DFT results

tetragonal Ba2TiGeO6 (space group P4/mmm)
functional: SevenNet-0 (machine-learned potential)
lowest Γ-point phonon frequency excluding acoustic modes (imaginary reported as negative): -241.8 cm^-1